Computed values

formula	space group	theory	elastic stiffness constant C44 [GPa]	Poisson's ratio ν_H in the Hill approximation	aggregate compressional wave velocity V_P [km/s]	shear sound speed (polycrystalline) [km/s]	Debye temperature from elastic constants [K]
W2TiB2	P4/mbm, #127	SevenNet-0 (machine-learned potential)	86.30	0.362	5.386	2.502	373.2